Calculated properties

## RbCl(100) on Y₂SiO₅(101̄)
r2SCAN+rVV10 results
work of separation W_sep: 0.798 J m-2
shortest interatomic distance across the interface: 2.66 Å
interfacial dipole: -2.18 eV

## IrO₂(110) on In₂Si₂O₇(010)
r2SCAN+rVV10 results
shortest interatomic distance across the interface: 2.09 Å
interfacial dipole: 0.409 eV

## GeSe(001) with a LiCl(100) overlayer, lattice match 2
r2SCAN+rVV10 with HSE06 band edges results
valence band offset E_v(LiCl) − E_v(GeSe): -3.23 eV
conduction band offset E_c(LiCl) − E_c(GeSe): 3.33 eV

## KGa₃(110) with a hexagonal BN(0001) overlayer
r2SCAN+rVV10 with HSE06 band edges results
valence band offset E_v(BN) − E_v(KGa₃): -3.55 eV
conduction band offset E_c(BN) − E_c(KGa₃): 1.45 eV

## Th₃N₄(0001) with a Na₂O(111) overlayer, lattice match 2
r2SCAN+rVV10 with HSE06 band edges results
valence band offset E_v(Na₂O) − E_v(Th₃N₄): -0.687 eV
conduction band offset E_c(Na₂O) − E_c(Th₃N₄): 0.670 eV

## LiCl(100) on CaMg₂As₂(0001)
r2SCAN+rVV10 results
work of separation W_sep: 0.487 J m-2
shortest interatomic distance across the interface: 2.56 Å
interfacial dipole: -0.253 eV

## Nb₅N₆(0001) on PbSe(111)
r2SCAN+rVV10 results
shortest interatomic distance across the interface: 2.49 Å
interfacial dipole: 0.371 eV

## TiAl(110) on InSe(0001) [P6̄m2]
r2SCAN+rVV10 results
remark: this method failed a lab check: work of separation
work of separation W_sep: 1.18 J m-2

## Pnma NaMgF3(010) on Cmce Bi2TeO6(010), fit 2
r2SCAN+rVV10 results
work of separation W_sep: 1.48 J m-2
shortest interatomic distance across the interface: 2.03 Å
interfacial dipole: -0.970 eV

## R-3m YOF(01-12) on R-3m Al4C3(0001), fit 2
r2SCAN+rVV10 results
work of separation W_sep: 0.669 J m-2
shortest interatomic distance across the interface: 1.91 Å
interfacial dipole: -0.735 eV

## Fm-3m AgCl(110) on Ia-3 Gd2O3(110)
r2SCAN+rVV10 with HSE06 band edges results
remark: 4f levels left out
valence band offset E_v(AgCl) − E_v(Gd₂O₃): 1.55 eV
conduction band offset E_c(AgCl) − E_c(Gd₂O₃): -1.49 eV

## I-43d Bi4Ge3O12(110) on F-43m SiC(110)
r2SCAN+rVV10 results
work of separation W_sep: 2.37 J m-2
shortest interatomic distance across the interface: 1.62 Å
interfacial dipole: -0.246 eV

## InSb(110) with a Si(110) overlayer
r2SCAN+rVV10 with HSE06 band edges results
valence band offset E_v(Si) − E_v(InSb): 0.00785 eV
conduction band offset E_c(Si) − E_c(InSb): 1.03 eV
expt.: the interface of Si with InSb: valence band offset 0 eV (in size), conduction band offset 0.94 eV (Si's edge is the higher, (110) face, amorphous Si on InSb(110), photoemission)

## R-3m Sr3V2O8(01-12) on Fm-3m CdF2(110)
r2SCAN+rVV10 results
work of separation W_sep: 1.32 J m-2
shortest interatomic distance across the interface: 2.17 Å
interfacial dipole: -0.203 eV

## NaBr(110) on Ba₃Nb₂O₈(011̄2)
r2SCAN+rVV10 results
work of separation W_sep: 0.820 J m-2
shortest interatomic distance across the interface: 2.22 Å
interfacial dipole: 0.604 eV

## Nb₂B₃(010) on RbTmO₂(101̄4)
r2SCAN+rVV10 results
shortest interatomic distance across the interface: 2.09 Å
interfacial dipole: 3.76 eV